Simulation summary

crystal & space group & method & interband contribution to ε$_{2}$ at 3 eV & interband contribution to ε$_{2}$ at 5 eV \\
\hline
PtIr$_{4}$Nb$_{5}$ & P4/mmm, tetragonal & r2SCAN meta-GGA & 24 & 14 \\